Simulation summary

formula, space group, system, functional, result
PtNiTe2, No. 160, -, PBE+D3(BJ), density of states within about 0.4 eV of the Fermi energy 0.510 states/eV per atom
Co3NiSi8, No. 221, "neutral Ni-on-Co antisite (Ni_Co), 24-site supercell", rSCAN, density of states within about 0.4 eV of the Fermi energy 0.213 states/eV per atom
AlBNSb, No. 160, -, GGA-PBEsol, density of states within about 0.4 eV of the Fermi energy 0.154 states/eV per atom
Co3Pt2Cu3, No. 115, "Ir on the Pt site (Ir_Pt) (next to 4 Co and 8 Cu), 25% Ir doping", GGA-PBE, density of states within about 0.4 eV of the Fermi energy 1.059 states/eV per atom; spin polarization near EF -60.07 %; total magnetic moment per cell 12.85 Bohr magnetons; largest single-site spin moment (m_max) 1.863 Bohr magnetons